Task: estimate the PBE result for a (110) film of BP (about 10 Å thick, with Sb for the outermost P).
Answer: DOS near E_F (about ±0.2 eV) 0.182 states/eV per atom